Calculations on Ba4YNp3O12 in C2/m, monoclinic with r²SCAN yield a mean atomic volume of 16.8 Å³/atom.